First-principles data

formula  case  method  remark  result
amorphous InGaZnO4 (cooled at 270 K/ps)  Ga atom (neighbours O at 1.81, 1.87 and 1.88 Å; H at 1.62 Å; nearest metal Zn at 2.83 Å; 1.62 Å from the defect) at an O vacancy holding one H (charge 0; as H on metal; the missing O was bonded to 2 In and 1 Ga; nearest metals Ga at 1.7 Å, In at 2.3 Å, In at 3.3 Å, Ga at 3.5 Å and Zn at 3.7 Å)  HSE06 on r2SCAN geometries  not checked against measurements; a learned potential made the glass; this method's Ga and In couplings were 30 to 70% too small in two measured radicals; the isotropic part lacks core polarization; this form is never the stable one in HSE06  A_iso(⁶⁹Ga) 55.7 MHz; ⁶⁹Ga hyperfine tensor principal component with the smallest absolute value 52.8 MHz; ⁶⁹Ga hyperfine principal value (intermediate in magnitude) 53.1 MHz; principal ⁶⁹Ga hyperfine coupling constant of largest magnitude 61.2 MHz
amorphous SiO2 surface with OH at an areal density of 4.1 nm⁻²  Si atom (in C6H14NSi; bonded to N and 2 C, and to O of the surface) of the adsorbed product of the step O-H* + SiMe3(NC4H8) → O-SiMe2(NC4H8)* + CH4, surface coverage 0.69 nm⁻²  PBEsol ΔSCF on r2SCAN+rVV10 geometries  not checked against measurements; one small patch, and a learned potential made the glass; the surface is metastable, as it has a lower form; the product may have lower forms  core-level Si 2p3/2 binding-energy shift (relative to Si bonded to N and 3 C in gaseous SiMe3(NC4H8)) 1.23 eV
ring opening of adsorbed cyclo[C(C)CCCHCHCH] to CCCHCHCHCC* on Ru(10-15)  -  harmonic transition-state theory on RPBE//rev-vdW-DF2  -  200 °C forward rate constant, log10(k/s⁻¹) 4.3; 300 °C forward rate constant, log10(k/s⁻¹) 5.9; 400 °C forward rate constant, log10(k/s⁻¹) 7.0; decadic logarithm of the backward rate coefficient in s⁻¹ at 300 °C 1.6
baddeleyite-type hafnium(IV) oxide  Bi substitutional on Hf (BiHf), total magnetic moment 0 μB for q = +1 and 1 μB for q = 0  HISS  one charge is never the lowest (negative U); such values missed their lab check  energy released on relaxing charge state +1 from the equilibrium geometry of charge state 0 to its own 1.20 eV; S_HR in charge state +1, from the geometry of charge state 0 20; accepting-mode phonon energy ħΩ for charge state +1, along the +1/0 configuration coordinate 56 meV; energy released on relaxing charge state 0 from the equilibrium geometry of charge state +1 to its own 1.31 eV; S_HR in charge state 0, from the geometry of charge state +1 23; accepting-mode phonon energy ħΩ for charge state 0, along the +1/0 configuration coordinate 53 meV